Calculated properties

crystal & space group & theory & result \\
\hline
La$_{3}$YTe$_{6}$ & Pnnm & r²SCAN+rVV10 shifted to the HSE06 gap & refractive index in the long-wavelength limit 3.13; optical permittivity ε$_{opt}$ 9.78; optical constant n at 589 nm 3.73; zero-frequency electronic birefringence Δn(0) 0.109; Δn at 589 nm 0.246; optical absorption edge at 1 μm⁻¹ (direct transitions only) 1.09 eV \\
Y$_{3}$ScTe$_{6}$ & R$\bar{3}$ & r²SCAN+rVV10 shifted to the HSE06 gap & refractive index in the long-wavelength limit 2.82; optical permittivity ε$_{opt}$ 7.93; optical constant n at 589 nm 3.38; zero-frequency electronic birefringence Δn(0) 0.059; Δn at 589 nm 0.012; optical absorption edge at 1 μm⁻¹ (direct transitions only) 2.14 eV \\
Y$_{2}$ZnO$_{4}$ & C2/m & r²SCAN shifted to the HSE06 gap & refractive index in the long-wavelength limit 1.89; optical permittivity ε$_{opt}$ 3.58; optical constant n at 589 nm 1.92; zero-frequency electronic birefringence Δn(0) 0.038; Δn at 589 nm 0.039; Abbe number V$_{d}$ 42 \\
AgBiMnCl$_{6}$ & P$\bar{3}$1c & r²SCAN+U+rVV10 shifted to the HSE06 gap & refractive index in the long-wavelength limit 2.02; optical permittivity ε$_{opt}$ 4.09; optical constant n at 589 nm 2.09; zero-frequency electronic birefringence Δn(0) 0.049; Δn at 589 nm 0.053; Abbe number V$_{d}$ 21 \\